First-principles data

Within r²SCAN+rVV10, a free-standing (001) film of 6 cation layers cut from tetragonal (P42/nmc) Hf0.5Zr0.5O2 (indexed on a 3.6 × 3.6 × 5.2 Å cell, Hf and Zr in alternate planes, with 2 × (O replaced by 2 F) on each face per 26 Å² cell) (remark: not checked against measurements; it may have no barrier to the lower form; only metastable) is found to have a Δd_1,2/d_bulk (cation layers counted from the surface, average of both surfaces) of 7.1 %, a Δd_2,3/d_bulk (cation layers counted from the surface, average of both surfaces) of -1.8 % and a Δd_3,4/d_bulk (cation layers counted from the surface, average of both surfaces) of -1.7 %.

An O atom (bonded to 3 In and 1 Ga; 3.54 Å from the defect) at an O vacancy (charge +2; the missing O was bonded to 2 Ga and 1 Zn; nearest metals Zn at 2.2 Å, In at 2.5 Å, Ga at 2.7 Å, Ga at 3.0 Å and Zn at 3.2 Å) in amorphous multicomponent oxide with In, Ga and Zn cations in a mole ratio of 2:3:1 was studied in DFT (r2SCAN) (remark: not checked against measurements; a learned potential made the glass; without the cell's charged background, about 0.2 eV higher per unit of positive charge; with the core hole its sign may differ), where its initial-state O 1s core-level shift (CLS) from the mean O binding energy in the defect-free film equals 0.17 eV and its initial-state O 1s core-level shift (CLS) from the same atom's binding energy in the pristine structure equals 0.05 eV.

The band of the O-H stretch of weakly hydrogen-bonded OH bonded to Si (the higher in wavenumber of 2 such; 4 modes per cell) on (101) surface of α-cristobalite SiO2 with 4.9 Q³ silanols/nm² (1.6 nm² cell) was studied in rev-vdW-DF2 (remark: not checked against measurements), where its IR intensity per cell with the field normal to the surface equals 10 km/mol.

Within binary-encounter-Bethe (BEB) theory on Hartree-Fock orbitals with an ωB97M-V threshold, gaseous Y(OEt)3 (name: triethoxoyttrium) (remark: not checked against measurements) is found to have a peak electron-impact TICS of 25.2 Å² and an electron energy at the ionization cross section maximum of 81 eV.

an In vacancy near the interface of Al2O3 on As-terminated In0.5Ga0.5As(001) (8.4 Å into the In0.5Ga0.5As from interface 2, the lower As-terminated (001) face of In0.5Ga0.5As against Al2O3, at a site bonded to 4 As, Fermi level at the VBM of In0.5Ga0.5As, against tetragonal In) was studied in DFT (r2SCAN) (remark: one site in one model; a broken-symmetry spin state; not checked against measurements), where its E_form(q = -1) equals 3.41 eV.

Within harmonic transition-state theory on RPBE//rev-vdW-DF2, the reaction Rh(EtCp)(cod)* + O* → Rh(cyclo[C(CHCH3)CHCHCHCH])(cod)* + OH* on Rh(211) (cod: 1,5-cyclooctadiene) (remark: an adsorbate's ring lies on the surface, and has nearly left its metal; the barrier may be far too high, as the path may not begin at the reactant's lowest pose) is found to have a log10 of the forward rate constant in s⁻¹ at 200 °C, per site at unit coverages of -5.0, a log10 of the forward rate constant in s⁻¹ at 300 °C, per site at unit coverages of -2.1 and a log10 of the forward rate constant in s⁻¹ at 400 °C, per site at unit coverages of 0.1.

Within PBEsol + Kubo-Greenwood, randomly distributed Ti_Ru substitutional defects in Ru (space group P63/mmc) (3.1 per 100 lattice sites, atoms at rest, averaged over directions) is found to have a residual resistivity ρ0 of 11.2 μΩ cm and a ρ_res/c (c = defect concentration) of 3.6 μΩ cm per % of sites.

Within binary-encounter-Bethe (BEB) theory on G0W0 levels//ωB97X-D3(BJ), gaseous VCl3(NMe2) (name: trichloro(dimethylamido)vanadium) (remark: not checked against measurements) is found to have a total cross section for ionization by electron impact at 70 eV of 22.0 Å², a total cross section for ionization by electron impact at 100 eV of 21.3 Å², a total cross section for ionization by electron impact at 200 eV of 16.9 Å², a total cross section for ionization by electron impact at 500 eV of 9.92 Å² and a total cross section for ionization by electron impact at 1000 eV of 6.01 Å².

Within rev-vdW-DF2, the CH2CC(O)O + O → CHCC(O)O + OH reaction with all species adsorbed on Ir(100) (remark: not checked against measurements) is found to have a reaction energy relative to isolated adsorbed species, without coadsorbate interactions of -0.21 eV.

Within DFT (r2SCAN), a Zn atom (bonded to 4 O; 3.29 Å from the defect) at interstitial H (charge +1; as a hydroxyl; nearest metals Zn at 2.3 Å, Zn at 2.5 Å, In at 2.7 Å, In at 2.7 Å and In at 2.7 Å) in a-In-Zn-O (cation ratio In:Zn = 1:2) (remark: such values missed their lab check; a learned potential made the glass; the sign means little, as η is near 1) is found to have a QCC C_Q for Zn-67 of -18.0 MHz and an EFG tensor asymmetry of 0.92.

HCO on Mo(321) at an initial Cp coverage of 2.4 nm⁻² (1.67 nm² cell) was studied in optB88-vdW//rev-vdW-DF2 (remark: the same calculation in rev-vdW-DF2 missed its lab check on clean surfaces; the layer rearranges into a lower form than its reference; the clean surface's cell may differ in width), where its weakening of adsorption relative to the clean surface (positive if weaker) equals 0.11 eV.

A Tc substitutional in C (space group Fd-3m) (charge +1, spin 1, about Td symmetry, nucleus: C with 4 C at 1.52 to 1.54 Å, 5.06 Å from the atom with the most spin, mean of 12 alike) was studied in hybrid DFT (HSE06), where its isotropic HFCC for ¹³C equals 0.66 MHz, its dipolar part of the ¹³C hyperfine interaction, (A∥ − A_iso)/2 equals 0.17 MHz and its spin-up minus spin-down electron count in the atom's Voronoi cell equals 0.001 electrons.

Y-O bond breaking by HF(aq) in Y2O3 modeled as an YF2(H2O)-OY(OH)2(H2O) cluster (3 further explicit waters, etchant at 1 mol/L, a path on which the metal first binds the new group) was studied in B3LYP-D4/C-PCM (remark: this method missed its lab check; the metal has fewer neighbors than in many solids, so may react far more easily than its film; the metal may hold too few waters; ωB97M-V's barriers on metals are below measured ones; forms with a further bridge, which can be much lower, were left out), where its free-energy increase ΔG at 25 °C between the two states identified by ωB97M-V as setting the barrier equals 24.9 kJ mol⁻¹.

Co_Al at an (a+c)-type threading mixed dislocation in AlN (aluminum nitride) (space group P63mc) (Burgers vector 1/3⟨11-23⟩, line along [0001], glide plane (1-100), lowest core structure found, one defect per 10.0 Å of line) was studied in HSE06 on r²SCAN geometries (remark: not checked against measurements), where its bulk defect level (-1/-2) above Ev equals 5.55 eV.

Within r²SCAN+rVV10, ZrS2 (zirconium sulfide) (space group P-3m1) (1T polytype, in tension along [0001], other stresses relaxed) (remark: this method missed its lab check) is found to have an ideal strength in tension (first peak of the true stress vs. strain curve) of 1.48 GPa and a σ_ideal/E of 0.041.

Within HSE06 on r²SCAN geometries, an O atom (bonded to 3 Ga; 2.82 Å from the defect) at an O vacancy with one H 2.2 Å away (charge -1; as H on metal; the missing O was bonded to 3 Ga; the metals nearest to the vacant site are Ga at 1.5 Å, Ga at 1.6 Å, Ga at 2.2 Å, In at 3.2 Å and Ga at 3.4 Å) in a-In-Ga-O (cation ratio In:Ga = 1:5) (remark: such values missed their lab check; a learned potential made the glass; metals trap two of the electrons, and in HSE06 such forms are almost never as stable as charge +1) is found to have a ¹⁷O C_Q of 5.20 MHz.

A substitutional Sr impurity at the Zn site in ZnO (zinc oxide) (neutral, 1e20 defects/cm³, averaged over directions) was studied in HSE06 (partly with r²SCAN force constants) + T-matrix and Boltzmann transport (remark: the same calculation in r2SCAN missed its lab check), where its κL (300 K, defect mass perturbation only) equals 52.1 W/m-K and its phonon thermal conductivity at room temperature with defect-induced force-constant changes but no mass difference equals 35.6 W/m-K.

the oxidation of the Si–Ge bond in SiGe (modeled by the cluster SiH(OH)2-GeH3) by H2O2 combined with HCl in aqueous solution (3 further explicit waters, etchant at 1 mol/L, its parts already together, multistep oxidation) was studied in PBE0-D3(BJ)/SMD//B3LYP-D4 (remark: this method missed its lab check; the change with temperature is unreliable; ωB97M-V's barriers for Ge and SiGe are far above those from measured etch rates), where its decadic logarithm of the Eyring–Polanyi rate per bond in s⁻¹ at 80 °C with the pre-formed etchant complex at 1 mol dm⁻³ equals 0.7.

cubic BN (F-43m) with Sn at 6.25% of the B positions and a dopant density of 5.3 × 10²¹ /cm³ (periodic array of neutral dopants, at the undoped r2SCAN lattice) was studied in DFT (r2SCAN) (remark: not checked against measurements), where its (EF − E_CBM)_SOC − (EF − E_CBM)_noSOC for the rigid-band pristine host with the same number of electrons equals 0.000 eV.

Within r²SCAN ΔSCF, a Zn atom (with a share of the trapped electrons; neighbours O at 1.99, 2.02 and 2.05 Å; nearest metal In at 2.74 Å; 3.77 Å from the defect) at interstitial H (charge -1; as a hydroxyl; nearest metals Zn at 2.4 Å, Zn at 2.5 Å, Zn at 2.7 Å, Zn at 2.8 Å and In at 2.8 Å) in a-In-Zn-O (cation ratio In:Zn = 1:5) (remark: not checked against measurements; a learned potential made the glass; it may ionize in a larger cell; metals trap two of the electrons, and in HSE06 such forms are almost never as stable as charge +1; includes a lasting rearrangement of the glass; without the cell's charged background, about 0.2 eV higher per unit of positive charge) is found to have a XPS chemical shift ΔEb of the Zn 2p level relative to its mean in the defect-free film of -0.03 eV.

the aqueous cleavage of the Ge-O bond of Ge(GeH3)(OH)2-OGeH3 (a cluster model of germanium's native oxide) by water (3 further explicit waters, in pure water, associative path) was studied in PBE0-D3(BJ)/SMD//B3LYP-D4 (remark: this method missed its lab check), where its Gibbs energy of activation at 25 °C taken as the largest increase from the reactants or any preceding minimum equals 85.8 kJ mol⁻¹ and its log10 k (Eyring, per bond, k in s⁻¹, 25 °C, pure water) equals -2.2.

the scission by HF(aq) with H3PO4(aq) of the Si–N bond in the Si(OH)3-NHSi(OH)3 cluster model of SiN_x (3 further explicit waters, etchant at 1 mol/L, its parts already together, associative path) was studied in PBE0-D3(BJ)/SMD//B3LYP-D4 (remark: this method missed its lab check; rough, as its top isn't a saddle; ωB97M-V's Si-N barriers are far below those from measured etch rates), where its Gibbs energy of activation at 25 °C taken as the largest increase from the reactants or any preceding minimum equals 24.9 kJ mol⁻¹ and its decadic logarithm of the Eyring–Polanyi rate per bond in s⁻¹ at 25 °C with the pre-formed etchant complex at 1 mol dm⁻³ equals 8.4.

A defect pair of a substitutional P impurity at the N site and a substitutional Li impurity at the Ga site in GaN (gallium nitride) (charge +1, spin 1/2, about C1 symmetry, nucleus: Ga with 3 N at 1.88 to 1.90 Å, 2.94 Å from the atom with the most spin) was studied in DD-PBE0 on HSE06 geometries (remark: this charge is never the stable one), where its e²qQ/h for ⁶⁹Ga equals 92.7 MHz and its spin-up minus spin-down electron count in the atom's Voronoi cell equals 0.031 electrons.

Within r²SCAN-D4/SMD//B3LYP-D4, the aqueous cleavage of the Si-N bond of Si(OPO(OH)2)(OH)2-NHSiH3 (a cluster model of nitride in phosphoric acid) by F⁻ with NH4⁺ (3 further explicit waters, etchant at 1 mol/L, its parts already together, associative path) (remark: this method missed its lab check; a deeper minimum may come first, from which it would be higher; ωB97M-V's Si-N barriers are far below those from measured etch rates) is found to have a Gibbs energy of activation at 25 °C taken as the largest increase from the reactants or any preceding minimum of 33.6 kJ mol⁻¹ and a decadic logarithm of the Eyring–Polanyi rate per bond in s⁻¹ at 25 °C with the pre-formed etchant complex at 1 mol dm⁻³ of 6.9.